## wurtzite ZnS (P63mc)
G0W0+BSE results
real part of the complex refractive index at 589 nm with excitonic effects: 2.537
expt.: ZnS (phase not stated): refractive index = 2.35 (nominal, over 0.4-20 um)

## 8H-carborundum, +5.4% [11-20]/[1-100] shear strain
DFT-LDA results
computed minimum direct band gap: 2.619 eV
expt.: unstrained SiC (cubic, F-43m): smallest direct gap = 6.0 eV (300 K)